hexagonal FeSn8 (P-62m) by r²SCAN+rVV10 => formation energy 0.2 eV per atom
trigonal CaMgAg2Al2 (P-3m1) by TM (remark: doubtful: it includes the strain energy of another functional's geometry) => formation energy -0.1 eV per atom
hexagonal PtCd15 (P-6m2) by PET-OMAD-S (machine-learned potential) => formation energy 0.0 eV per atom
monoclinic Pd8InSn2 (C2/m) by HSE06 => formation energy -0.6 eV per atom